DFT-PBEsol predicts that VMoRu (space group P4/nmm) has a volume of 13.9 Å³ per atom.

SevenNet-l3i5 (machine-learned potential) predicts that Ba2Pt4GeSb3 (space group P-4m2) has a volume of 24.2 Å³ per atom.